crystal  system  method  remark  result
2×1-reconstructed Si(100) with both atoms of each dimer terminated by one H apiece  reaction Si-H* + SiH2I2 → Si-SiH2I* + HI, in-plane cell area 1.18 nm², pressure of the gas 10 Pa  transition-state theory on HSE06-D3(BJ)//r²SCAN+rVV10  r2SCAN+rVV10 missed its lab check on sticking probabilities; an upper limit; other bonds change too; the saddle may be that of another motion; with estimated vibrations  log10[k(250 °C)/s⁻¹] for the adsorbed precursor state reacting -1.7
perovskite-type SrTiO3 incorporating 1 Al on the Ti sublattice and 1 H in the interstices per 8 formula units  space group P1, fully optimized lattice, most stable atomic arrangement found  r²SCAN+rVV10  not checked against measurements  average Sr–ligand bond length 2.731 angstrom; shortest Sr bond length 2.572 angstrom; ECN of Sr 11.4; maximum strontium offset with respect to its site in the ideal structure 0.12 angstrom; average Ti–ligand bond length 1.946 angstrom; shortest Ti bond length 1.813 angstrom
NH2/NH-terminated amorphous Si3N4 (4.3 NH2/nm², 4.3 NH/nm²)  HfCl4 adsorbed on a full inhibitor layer of HCOOH (bound by HCOOH + NH2* → CHO2* + NH3; 4.3 per nm²), less one molecule per cell,, in-plane cell area 1.16 nm²  transition-state theory on optB88-vdW//r²SCAN+rVV10  not checked against measurements; one patch of a glass that a learned potential made; the slab has a lower form; with estimated vibrations  activation energy for molecular desorption from the Arrhenius equation at 250 °C 1.54 eV; base-10 logarithm of the rate constant for desorption of the intact molecule in s⁻¹ at 150 °C -0.4; base-10 logarithm of the rate constant for desorption of the intact molecule in s⁻¹ at 250 °C 3.1; base-10 logarithm of the rate constant for desorption of the intact molecule in s⁻¹ at 350 °C 5.4
6.25 cat.% Gd + 3.12 cat.% Ce co-doped tetragonal ZrO2 (P42/nmc) with compensating O vacancies on 1.56% of O sites  relaxed lattice parameters and positions (zero stress), one Zr29Gd2CeO63 SQS, no configurational averaging  DFT-PBEsol  the same calculation in r2SCAN+rVV10 missed its lab check  energy difference from the polar Pca2_1 phase, E − E(Pca2_1) -5.8 meV per formula unit
hydroxylated (-111) face of monoclinic-phase HfO2 with singly coordinated OH at 2.3 nm⁻² and bridging OH at 2.3 nm⁻²  band of the bend of CH bonded to two C (mixed with the C-C stretch of CH bonded to two C; the highest in wavenumber of 9 such; one mode per cell) at the reacting site after the step OH* + aniline → NHPh* + H2O, 1.3 nm² per periodic cell  rev-vdW-DF2  not checked against measurements; the product may have lower forms  integrated IR absorption intensity per cell, polarised along the surface normal 15 km/mol
CH2C(C)C(CH2)CH2(ads) on Ru(10-15)  -  r²SCAN+rVV10//rev-vdW-DF2  the same calculation in rev-vdW-DF2 missed its lab check  formation energy relative to CH4(g) and H2(g) 4.55 eV
amorphous In-Ga-Zn-O (In:Ga:Zn = 1:3:2)  Ga atom (with a share of the trapped electrons; neighbours O at 1.80, 1.86 and 1.96 Å; nearest metal Ga at 2.47 Å; 1.45 Å from the defect) at an O vacancy (charge 0; the missing O was bonded to 3 Ga; nearest metals Ga at 1.4 Å, Ga at 1.7 Å, Ga at 2.1 Å, Ga at 3.5 Å and Ga at 3.5 Å)  HSE06 on r²SCAN geometries  such values missed their lab check; a learned potential made the glass  ⁷¹Ga quadrupole coupling C_Q (eQV_zz/h) 21.2 MHz; EFG asymmetry parameter η 0.58
β-Ga2O3(-201) slab in vacuum (6 cation layers, bulk space group C2/m)  indexed with a = 12.2 Å, b = 3.0 Å, c = 5.8 Å, (2×1) slab, each surface with 1 adsorbed NH3 per 45 Å²  one-shot HSE06 on r²SCAN+rVV10 orbitals and geometries  this method missed its lab check; sensitive to the arrangement of H; the k-mesh can miss a band edge  ionization energy (IE) from the bulk VBM to the higher of the two faces' vacuum levels 6.26 eV; ionisation energy from the bulk band edge (face with the lower vacuum level) 6.21 eV